Computed values

Crystal	Case	Functional	Remark	Result
CH₃ adsorbed on silicon-terminated RhSi(011) with the MnP structure (lattice axes b < a < c) and a precoverage of 10.1 F per nm²	supercell area of 1.58 nm²	rev-vdW-DF2	the surface itself rearranges; the layer rearranges into a higher form than its reference, and a lower one may exist; an adsorbed state may be short-lived; the layer has a lower arrangement that the search missed; may include a further rebuilding of the surface	shortest bond from adsorbate C to surface Si 1.88 Å; C-H bond length within the adsorbate 1.10 Å
CH adsorbed on (112)-oriented, Si-terminated tetragonal WSi₂ after predeposition of 14.5 Si atoms per nm²	supercell area of 1.24 nm²	rev-vdW-DF2	the search may have missed a lower arrangement of the layer	shortest bond from adsorbate C to surface Si 1.89 Å; C-H bond length within the adsorbate 1.11 Å
CHCCH on Ni/Si-terminated NiSi(111) with 13.0 preadsorbed O atoms/nm²	supercell area of 1.16 nm²	rev-vdW-DF2	the surface itself rearranges; the layer rearranges into a lower form than its reference; the layer has a lower arrangement that the search missed; may include a further rebuilding of the surface	shortest bond from adsorbate C to surface Si 1.84 Å; shortest bond from adsorbate C to surface Ni 2.10 Å; longest C-H bond length within the adsorbate 1.11 Å; longest C-C bond length within the adsorbate 1.49 Å
CHOH/HfSi(210) adsorption system (Si-terminated surface, crystal axes chosen so that b < c < a)	-	rev-vdW-DF2	-	shortest bond from adsorbate C to surface Si 1.90 Å; shortest bond from adsorbate C to surface Hf 2.40 Å; shortest bond from adsorbate O to surface Hf 2.22 Å; C-H bond length within the adsorbate 1.11 Å; C-O bond length within the adsorbate 1.49 Å; O-H bond length within the adsorbate 0.98 Å